| formula | case | theory | remark | polar soft-mode frequency ωSM along a [cm⁻¹] | frequency of the b-polarised soft phonon [cm⁻¹] | soft-mode frequency (E ∥ c) [cm⁻¹] | proportion of the ionic dielectric response along a arising from the soft phonon | soft-mode share of the b-axis lattice permittivity | soft-mode fraction of the ionic dielectric constant along c |
|---|---|---|---|---|---|---|---|---|---|
| rutile-phase TiO2 containing 1 Ca and 2 Ta in place of Ti atoms per 16 formula units | lowest-energy config. found, stress = 0, SG P1, ideal rutile axes, a ≤ b | GGA-PBEsol | the same calculation in r2SCAN+rVV10 missed its lab check; the rutile cell can't hold a distortion that may lower it; functionals disagree on how polar it is; the cell is polar, so this may be a frozen ferroelectric's response; undoped rutile TiO2 comes out much too soft | 127 | 57 | 64 | 0.29 | 0.18 | 0.17 |
| Ge-substituted perovskite CaTiO3 (1 Ge on Ti sites per 8 formula units) | space group P-1, zero stress, pseudocubic axes with a ≤ b ≤ c | r2SCAN+rVV10 | this method missed its lab check | 86 | 86 | 82 | 0.13 | 0.41 | 0.59 |
| perovskite SrTiO3 with 1 Ca for Sr in 8 formula units | stress-free, space group P-4m2, pseudocubic axes a ≤ b ≤ c | LDA | the same calculation in r2SCAN+rVV10 missed its lab check; functionals disagree on whether it's polar; omits the quantum motion that keeps real SrTiO3 non-polar | 41 | 41 | 86 | 0.80 | 0.80 | 0.86 |
| perovskite modification of CdHfO3 | space group R3c, zero stress, pseudocubic axes with a ≤ b ≤ c | GGA-PBEsol | the same calculation in r2SCAN+rVV10 missed its lab check | 174 | 174 | 175 | 0.11 | 0.11 | 0.15 |